formula; space group; theory; real part of the dielectric function at 633 nm; imaginary part of the dielectric function at 633 nm
La2RuRh3Sb4; P-4m2; r²SCAN; -0.05; 17
Pd5Sn7; I4mm; r²SCAN; -9.7; 24
LaPd3Al5; Cmcm; r²SCAN; -6.5; 12
TiNbVMo; F-43m; r²SCAN; 1.9; 20
SrZn6Ga4; P-6m2; r²SCAN; -19; 31
LaNi2Ga5; Immm; r²SCAN; -2.3; 23
Ti3AuC; Pm-3m; r²SCAN; 13; 30
Ti2Zn2Ga; Cmmm; r²SCAN; -4.0; 17
La2Au4Al3; Cmce; r²SCAN; -11; 21
Ba3GaO; Pm-3m; r2SCAN+rVV10; 1.3; 9.4
ZrTeS; C2/m; r2SCAN+rVV10; 4.6; 15
La2Ni4AlSn3; P-4m2; r²SCAN; -0.83; 13